{"formula": "Ir", "sg": "Fm-3m", "case": "Ru impurity", "xc": "RPBE on r2SCAN geometries", "remark": "the same calculation in r2SCAN missed its lab check on differences between solutes", "equilibrium activation energy for diffusion by the vacancy mechanism, relative to its most stable site [eV]": 4.08}
{"formula": "Rh", "sg": "Fm-3m", "case": "Mo impurity", "xc": "RPBE on r2SCAN geometries", "remark": "the same calculation in r2SCAN missed its lab check on differences between solutes; this route is in doubt", "equilibrium activation energy for diffusion by the vacancy mechanism, relative to its most stable site [eV]": 3.67}
{"formula": "Mo", "sg": "Im-3m", "case": "Cu impurity", "xc": "PBEsol on r2SCAN geometries", "remark": "the same calculation in r2SCAN missed its lab check on differences between solutes", "equilibrium activation energy for diffusion by the vacancy mechanism, relative to its most stable site [eV]": 4.00}
{"formula": "W", "sg": "Im-3m", "case": "Ru impurity", "xc": "r²SCAN", "remark": "this method missed its lab check on differences between solutes", "equilibrium activation energy for diffusion by the vacancy mechanism, relative to its most stable site [eV]": 4.88}
{"formula": "Zr", "sg": "P63/mmc", "case": "dissolved Ag", "xc": "RPBE on r2SCAN geometries", "remark": "the same calculation in r2SCAN missed its lab check on differences between solutes", "equilibrium activation energy for diffusion by the vacancy mechanism, relative to its most stable site [eV]": 2.69}
{"formula": "Re", "sg": "P63/mmc", "case": "dissolved Mo", "xc": "RPBE on r2SCAN geometries", "remark": "the same calculation in r2SCAN missed its lab check on differences between solutes", "equilibrium activation energy for diffusion by the vacancy mechanism, relative to its most stable site [eV]": 4.57}
{"formula": "Cu", "sg": "Fm-3m", "case": "dissolved Al", "xc": "PBEsol on r2SCAN geometries", "remark": "the same calculation in r2SCAN missed its lab check on differences between solutes", "equilibrium activation energy for diffusion by the vacancy mechanism, relative to its most stable site [eV]": 1.95}
{"formula": "Ru", "sg": "P6_3/mmc", "case": "Ti impurity", "xc": "PBEsol on r2SCAN geometries", "remark": "the same calculation in r2SCAN missed its lab check on differences between solutes", "equilibrium activation energy for diffusion by the vacancy mechanism, relative to its most stable site [eV]": 5.29}
{"formula": "Os", "sg": "P6_3/mmc", "case": "Si impurity", "xc": "optB86b-vdW on r2SCAN geometries", "remark": "the same calculation in r2SCAN missed its lab check on differences between solutes", "equilibrium activation energy for diffusion by the vacancy mechanism, relative to its most stable site [eV]": 5.29}
{"formula": "Nb", "sg": "Im-3m", "case": "Al impurity", "xc": "optB86b-vdW on r2SCAN geometries", "remark": "the same calculation in r2SCAN missed its lab check on differences between solutes", "equilibrium activation energy for diffusion by the vacancy mechanism, relative to its most stable site [eV]": 3.25}
{"formula": "Ta", "sg": "Im-3m", "case": "Si impurity", "xc": "r²SCAN", "remark": "this method missed its lab check on differences between solutes", "equilibrium activation energy for diffusion by the vacancy mechanism, relative to its most stable site [eV]": 3.52}